First-principles data

Formula & Space group & System & Method & Remark & E$_{f}$ [eV/atom] & experimental value \\
\hline
Al$_{4}$H$_{4}$SSe$_{3}$ & P1 & - & r2SCAN+D3(BJ) & - & -0.6 & - \\
Ba2Ca3Bi2O2 & P-4m2 & - & WC & - & -1.8 & - \\
CrNbRuTa & P4mm & - & LDA & doubtful: it includes the strain energy of another functional's geometry & -0.2 & - \\
Fe$_{3}$Pt$_{6}$Sc$_{2}$Zr & C2/m & - & r2SCAN+rVV10 & doubtful: it includes the strain energy of another functional's geometry & -0.8 & - \\
S$_{3}$Se$_{3}$VZr$_{2}$ & P3m1 & - & LAK & doubtful: it includes the strain energy of another functional's geometry & -1.4 & - \\
CaFe$_{2}$Ir$_{2}$Sn$_{4}$Sr & C222 & - & HSE06 & not the ground state & -0.3 & - \\
BrFI$_{2}$ & C2/m & - & PET-MAD-S 1.6+D3(BJ) (machine-learned potential) & - & -0.7 & - \\
Br$_{6}$InNiV & P312 & - & r²SCAN & not the ground state & -1.0 & - \\
Ga4SiGe3Te4 & Cm & - & PET-OMAD-S (machine-learned potential) & doubtful: it includes the strain energy of another functional's geometry & -0.2 & - \\
AuInYZn & F-43m & - & SCAN+rVV10 & - & -0.7 & - \\
Cd$_{3}$S$_{2}$Se$_{2}$Zn & Cm & - & vdW-DF2 & - & -0.7 & - \\
MgSrZn$_{2}$ & Amm2 & - & rev-vdW-DF2 & doubtful: it includes the strain energy of another functional's geometry & -0.2 & - \\
Pb5SnTe6 & P-3m1 & - & PET-MAD-S 1.6 (machine-learned potential) & - & -0.5 & - \\
cinnabar (HgS) & P3221 & - & LDA & - & -0.3 & formation enthalpy = -13.9 kcal/mol (cinnabar (red)) \\
NbScSn & P4/nmm & - & HSE06 & - & -0.5 & - \\
Mg4GeSiO8 & P3m1 & - & WC & doubtful: it includes the strain energy of another functional's geometry & -2.6 & - \\
CdPbSe$_{4}$Sn$_{2}$ & C2/m & - & WC & doubtful: it includes the strain energy of another functional's geometry & -0.5 & - \\
Al$_{5}$W & P6$_{3}$22 & - & r²SCAN & - & -0.2 & - \\
LaAgPdAu & Pmmm & - & r²SCAN & - & -0.5 & - \\
YHfZr2 & Cmmm & - & PBEsol & - & 0.1 & - \\
GePd$_{6}$Si$_{2}$ & P-62m & - & HSE06 & - & -0.8 & - \\
BTaTe & R-3m & - & HSE06+D3(BJ) & - & -0.7 & - \\
AsGeNa & R3m & - & RPA@r2SCAN & - & -0.3 & - \\
SnSi3CGe3 & Pm & - & mBEEF & doubtful: it includes the strain energy of another functional's geometry & 0.3 & - \\
La$_{4}$SSc$_{4}$Se & C2/m & - & r2SCAN+rVV10 & - & -0.6 & - \\
Ba$_{3}$GeO$_{2}$S$_{3}$ & Cmm2 & - & mBEEF & - & -2.2 & - \\
Mo$_{3}$Ta$_{5}$ & Pmm2 & - & HSE06 & - & -0.1 & - \\
W2OF8 & C2/m & - & LDA & doubtful: it includes the strain energy of another functional's geometry & -2.7 & - \\
Al$_{2}$CuLiO$_{4}$ & R-3m & m/n superlattice, m = 2, n = 2 & r²SCAN & - & -2.6 & - \\
CsKCd2SPo2 & Cm & - & r²SCAN & - & -0.9 & - \\
Au$_{5}$Sc & F-43m & - & MS1 & - & -0.4 & - \\
Au$_{4}$CaP$_{4}$Sr$_{3}$ & C2/m & - & HSE06 & - & -1.0 & - \\